First-principles data

According to r2SCAN, an excess Co atom in non-crystalline Si$_{3}$N$_{4}$ (q = +3, average of the lowest-energy sites of the cells) (remark: this method missed its lab check; a learned potential made the glass; charge or spin leaves the guest in some cells; the guest binds to a flaw of the glass in some cells; an electronic state is unsure) has a d$_{NN}$ of Co of 1.93 Å.